Formula & Functional & Remark & Result \\
\hline
glassy As₃₀Ge₁₁Si₁₁Te₄₈ & r2SCAN+rVV10 & a learned potential made the glass & density 4.935 g/cm^3; elastic modulus (E) 20.7 GPa; mean coordination number 2.77; mean bond distance 2.570 angstrom; formation energy 0.0606 eV/atom \\
glassy 20.5In₂O₃–41SnO₂–38.6ZnO (mol%) & r2SCAN+rVV10 & a learned potential made the glass & density 6.545 g/cm^3; elastic modulus (E) 113 GPa; mean number of nearest neighbours around a cation 5.35; mean bond distance 2.085 angstrom; formation energy -1.72 eV/atom \\
glassy 54HfO₂–46TiO₂ (mol%) & r2SCAN+rVV10 & a learned potential made the glass & density 7.067 g/cm^3; elastic modulus (E) 130 GPa; mean number of nearest neighbours around a cation 6.06; mean bond distance 2.034 angstrom; formation energy -3.53 eV/atom \\
glassy As₃₄Ga₂₇Se₃₉ & DFT (r2SCAN) & a learned potential made the glass & ε(0) 12.9 \\
glassy C₅₉H₄₁ (ρ = 1.543 g/cm³) & r2SCAN+rVV10 & a learned potential made the glass & elastic modulus (E) 64.4 GPa; mean coordination number 3.19; mean bond distance 1.432 angstrom; formation energy 0.119 eV/atom; P 2.0 GPa \\
glassy 71.8ZrO₂–28.2Ta₂O₅ (mol%) & r2SCAN+rVV10 & a learned potential made the glass & density 6.725 g/cm^3; elastic modulus (E) 121 GPa; mean number of nearest neighbours around a cation 6.28; mean bond distance 2.069 angstrom; formation energy -3.36 eV/atom \\
glassy Hf₀.₄₄Zr₀.₃₁Al₀.₂₅O₁.₁₈₄N₀.₄₆₁ & DFT (r2SCAN) & a learned potential made the glass & ε(0) 21.5 \\
amorphous Sn51Zn29Zr11In9 oxide & DFT (r2SCAN) & a learned potential made the glass & ε(0) 16.0 \\
glassy 64In₂O₃–24.6SnO₂–11.4Ga₂O₃ (mol%) & r2SCAN with HSE06's shift & a learned potential made the glass & n (λ = 633 nm) 2.107 \\
glassy 33.8La₂O₃–62.1TiO₂–4.1Ta₂O₅ (mol%) & r2SCAN+rVV10 & a learned potential made the glass & density 5.572 g/cm^3; elastic modulus (E) 99.6 GPa; mean number of nearest neighbours around a cation 6.48; mean bond distance 2.264 angstrom; formation energy -3.58 eV/atom \\
glassy As₄₀Ga₂₇Se₃₃ & r2SCAN with HSE06's shift & a learned potential made the glass; this method failed a lab check: Tauc gap, between like materials & calculated Tauc optical gap 1.13 eV \\
glassy 67.1SnO₂–22Ga₂O₃–11GeO₂ (mol%) & DFT (r2SCAN) & a learned potential made the glass & ε(0) 13.4 \\
glassy 59.2Al₂O₃–33.3MgO–7.5Y₂O₃ (mol%) & r2SCAN with HSE06's shift & a learned potential made the glass & calculated Tauc optical gap 5.33 eV; n (λ = 633 nm) 1.692 \\
glassy Sn₈Se₇₁S₂₁ & DFT (r2SCAN) & a learned potential made the glass & ε(0) 8.99 \\
amorphous Si23S77 & r2SCAN+rVV10 & a learned potential made the glass & density 1.816 g/cm^3; elastic modulus (E) 8.19 GPa; mean coordination number 2.46; mean bond distance 2.118 angstrom; formation energy -0.419 eV/atom \\
amorphous Hf81Ba14Al5 oxynitride with 15% N & DFT (r2SCAN) & a learned potential made the glass & ε(0) 18.6 \\
glassy Sb₄₃Ga₁₇Ge₁₀S₃₀ & r2SCAN+rVV10 & a learned potential made the glass & density 4.975 g/cm^3; elastic modulus (E) 41.3 GPa; mean coordination number 3.21; mean bond distance 2.588 angstrom; formation energy -0.225 eV/atom \\
glassy Ge₂₅Sn₁₂Te₆₃ & r2SCAN with HSE06's shift & a learned potential made the glass & n (λ = 1550 nm) 4.702 \\
glassy Ga₁₂Sb₁₀Te₄₅Se₃₃ & r2SCAN+rVV10 & a learned potential made the glass & density 5.321 g/cm^3; elastic modulus (E) 21.0 GPa; mean coordination number 2.58; mean bond distance 2.641 angstrom; formation energy -0.141 eV/atom \\
amorphous Si59Al35Ti6 oxide & hybrid DFT (HSE06) & a learned potential made the glass & calculated energy gap including band tails 4.59 eV \\
glassy 34.2Al₂O₃–36.2CaO–29.5BaO (mol%) & r2SCAN with HSE06's shift & a learned potential made the glass & calculated Tauc optical gap 5.14 eV; n (λ = 633 nm) 1.741 \\
glassy Si₀.₈₉Al₀.₁₁O₀.₅₁₄N₀.₉₅₄ & DFT (r2SCAN) & a learned potential made the glass & ε(0) 7.53 \\
glassy Hf₀.₅₂La₀.₂₅Si₀.₂₃O₀.₈₂₃N₀.₇₀₁ & DFT (r2SCAN) & a learned potential made the glass & ε(0) 19.1 \\
amorphous Ta42Te58 oxide & DFT (r2SCAN) & a learned potential made the glass & ε(0) 20.6 \\